Calculated properties

Calculations on Hf6Fe5Zn (Immm) with r2SCAN yield a principal component of the electric field gradient at the zinc site of -0.66 ×10²¹ V/m², a quadrupole asymmetry parameter for zinc of 0.43, a Zn quadrupolar coupling constant CQ (absolute value) of 1.93 MHz and a maximum zinc nuclear quadrupole resonance (NQR) frequency of 0.561 MHz.

Calculations on Zr4IrGa (I422) with r2SCAN yield a principal component of the electric field gradient at the zirconium site of 8.04 ×10²¹ V/m², a quadrupole asymmetry parameter for zirconium of 0.62, a Zr quadrupolar coupling constant CQ (absolute value) of 34.2 MHz, a maximum zirconium nuclear quadrupole resonance (NQR) frequency of 9.64 MHz, a principal component of the electric field gradient at the gallium site of 4.65 ×10²¹ V/m² and a quadrupole asymmetry parameter for gallium of 0.00.

Calculations on TlScSnCl6 (P312) with r2SCAN+rVV10 yield a principal component of the electric field gradient at the tin site of 2.30 ×10²¹ V/m², a quadrupole asymmetry parameter for tin of 0.00, a principal component of the electric field gradient at the chlorine site of -5.92 ×10²¹ V/m², a quadrupole asymmetry parameter for chlorine of 0.25, a Cl quadrupolar coupling constant CQ (absolute value) of 11.7 MHz and a maximum chlorine nuclear quadrupole resonance (NQR) frequency of 5.91 MHz.

With r2SCAN+U, we obtain for MnGaAlO4 (Cmcm) a principal component of the electric field gradient at the manganese site of 2.44 ×10²¹ V/m², a quadrupole asymmetry parameter for manganese of 0.01, a Mn quadrupolar coupling constant CQ (absolute value) of 19.5 MHz, a maximum manganese nuclear quadrupole resonance (NQR) frequency of 5.83 MHz, a principal component of the electric field gradient at the gallium site of 7.60 ×10²¹ V/m² and a quadrupole asymmetry parameter for gallium of 0.66.